(2×2) adatom and rest-atom reconstruction of bare Si(111), surface Si atom (bonded to 4 Si; 1.1 Å below the adsorbate-free surface's top heavy atom; one of 2 alike) beside reacted AlMe2Cl (split into CH3AlCl (on Si) and CH3 (on Si)), 0.65 nm⁻² coverage | HSE06 ΔSCF on r2SCAN+rVV10 geometries (remark: its lab check passed, but had no case like this; the real surface's full reconstruction is left out; other products may be lower) | binding energy Eb of the silicon 2p3/2 level with respect to the vacuum level of the surface without adsorbates (calibrated to one measured line): 104.17 eV | Si 2p3/2 binding energy shift relative to the substrate peak: 0.06 eV